Calculated properties

According to r2SCAN, Pb_Pd in a-Pd78Cu6Si16 (unweighted average over sites) (remark: not checked against measurements; a learned potential made the glass; only 2 sites gave a value; sites were chosen for an easy hop of the host's atom) has an Eb(solute–V_Pd), neighbouring pair, positive for attraction of 0.27 eV and a vacancy exchange barrier with a neighboring Pd vacancy of 0.44 eV. According to PBE0-D3(BJ)//ωB97X-D3(BJ), the gas-phase DEA channel Mg(NCO)2 + e⁻ → Mg(NCO) + NCO⁻ (remark: not checked against measurements) has a 0 K thermochemical threshold energy of 1.18 eV. At the LAK on r2SCAN geometries level, a Ga atom (neighbours O at 1.82, 1.85, 1.88 and 1.88 Å; nearest metal Ga at 2.90 Å; 3.18 Å from the defect) at an O vacancy holding one H (charge 0; as H on metal; the missing O was bonded to 3 Ga; nearest metals Ga at 1.8 Å, Ga at 1.8 Å, Ga at 2.5 Å, Ga at 3.1 Å and Ga at 3.4 Å) in amorphous Ga2O3 (remark: a learned potential made the glass; this form is never the stable one in HSE06) shows a s-orbital spin population in the atom's PAW sphere of 0.005 electrons, a l = 1 projected spin population in the atom's PAW augmentation sphere of 0.006 electrons and a net spin of d character in the atom's projector augmented-wave sphere of 0.001 electrons. At the a collision-limit estimate on CCSD(T)//PBE0-D3(BJ) level, the gas-phase reaction Al(SiH3)3 → Al(SiH3)2 + SiH3 (remark: not checked against measurements) shows an upper-bound log10 k(p→∞) at 200 °C, with k in s⁻¹ of -13.7, an upper-bound log10 k(p→∞) at 300 °C, with k in s⁻¹ of -8.3 and an upper-bound log10 k(p→∞) at 400 °C, with k in s⁻¹ of -4.6.